According to HSE06, Rb2OsO2F4 (C2/m, #12) (+0.75% shear, axes [010] and [100]) has a calculated E_g^dir of 3.181 eV.
According to AM05, alpha-lithia (+0.8% isotropic strain within the (110) plane) has a strain energy E_s of 0.509 meV per atom and an average of the two in-plane principal stresses (tension taken as positive) of 1.457 GPa.
At the PBEsol level, Ta2Si3C4Ge (I-4m2, #119) shows a lowest zone-center optical phonon frequency (negative if imaginary) of 51.90 cm^-1.
At the LDA level, Cs2Na2HgSb2 (R-3m, #166) (remark: without LO-TO splitting) shows a highest-frequency Γ mode without LO–TO splitting of 225 cm^-1.
As measured, unstrained SrWO4 (I41/a) has a static permittivity of 7.9 (ceramic, microwave frequency). At the PBEsol level, scheelite strontium tungsten oxide (+1.6% strain along the [110] axis, no transverse cell relaxation) shows an ε_s of 10.
According to SevenNet-0 (machine-learned potential), Co2Ni3Ag (P4/mmm, #123) (+1.5% isotropic strain within the (001) plane) has a strain energy E_s of 2.471 meV per atom and an average of the two in-plane principal stresses (tension taken as positive) of 2.051 GPa.
According to PET-MAD-S 1.6+D3(BJ) (machine-learned potential), ScPb2TaO6 (Amm2) has a volume per atom of 14 Å3/atom.
According to MS-PBEl, Ga3NAs2 (P3m1, #156) (+1.2% isotropic strain within the (10-10) plane) has a volume per atom of 19 Å3/atom.
When unstrained Co2B (I4/mcm) is measured, the band gap is 0 eV (a metal, no gap). At the HSE06 level, dicobalt boride (I4/mcm, #140) (+1.6% biaxial strain parallel to (001), zero out-of-plane strain) shows a calculated bandgap of 0.0 eV.
According to SevenNet-l3i5 (machine-learned potential), Sc3Sn (P63/mmc, #194) has a volume per atom of 23 Å3/atom.
At the OFR2 level, KInSe (Cmcm) (on the lattice of KAuSe) shows an average DOS within approximately ±0.2 eV of the Fermi level of 0.395 states/eV per atom.
At the LDA level, CoVO3 (R-3) (remark: doubtful: it includes the strain energy of another functional's geometry) shows a heat of formation of -2.0 eV atom⁻¹.
At the r2SCAN level, HfPd3Zn2 (P4/mmm, #123) (using the NbPd3Zn2 cell parameters) shows an average DOS within approximately ±0.2 eV of the Fermi level of 0.371 states/eV per atom, a Drude plasma energy ħω_p averaged over directions of 5.665 eV, an intraband plasma energy for polarisation parallel to the basal plane of 5.540 eV, a Drude ħω_p (c-axis component) of 5.906 eV, a ρ_0λ averaged over transport directions of 11.53 10⁻¹⁶ Ω m² and a ρ_0λ within the basal plane of 11.35 10⁻¹⁶ Ω m².
At the MACE-MPA-0 (machine-learned potential) level, Sc2GaP (Cmcm, #63) (-1% isotropic strain within the (001) plane) shows a volume per atom of 19 Å3/atom.
According to WC, Pt5Au (P4/mmm, #123) (+1.2% isotropic strain within the (001) plane) has an average DOS within approximately ±0.2 eV of the Fermi level of 1.505 states/eV per atom.
According to WC, Ta4AuC2S (P-6m2, #187) has an average DOS within approximately ±0.2 eV of the Fermi level of 0.332 states/eV per atom.
At the r2SCAN level, KLuPo2 (P63/mmc) shows an ε_s of 13.
At the PET-MAD-S 1.6+D3(BJ) (machine-learned potential) level, HfTiS4 (P-3m1, #164) (+2.4% isotropic strain within the (0001) plane) shows a volume per atom of 21 Å3/atom.
According to HSE06, WNb6Pd (I4/mmm) has a calculated bandgap of 0.0 eV.
At the PBEsol level, Ba2Sc2O5 (P4/mmm, #123) (under an applied pressure of 6 GPa) (remark: without LO-TO splitting) shows a highest-frequency Γ mode without LO–TO splitting of 781 cm^-1.
According to rev-vdW-DF2, Cd3HgSe2Te2 (P3m1, #156) has a lowest zone-center optical phonon frequency (negative if imaginary) of 14.18 cm^-1.
At the r2SCAN level, InGa2AlN2P2 (Pm, #6) shows an average bond length from Ga to its 4 closest atoms of 2.183 Å and an average bond length from In to its 4 closest atoms of 2.326 Å.
According to HSE06, PbVO2H (P4/mmm) (on the lattice of BaVO2H) has a magnetic moment of 0.4 Bohr magnetons per atom.
At the r2SCAN level, BaMgCO3F2 (P63/m, #176) shows an ε_s of 10.